* AlAs<sub>4</sub>BGa<sub>2</sub> (010) surface in Cm, monoclinic, 9.6 Å thick: DFT-HSE06 surface energy σ 0.63 J/m2
* Al<sub>2</sub>CoTi (11-20) surface in R-3m, rhombohedral, 4.1 Å thick: PET-OMat-S (machine-learned potential) surface energy σ 1.58 J/m2